MnFe3Ga4 (P4/mmm)
functional: DFT-LDA
volume per atom: 11.4 Å³/atom

Ca2IrInO6 (C2/m)
functional: GGA-PBEsol
volume per atom: 12.4 Å³/atom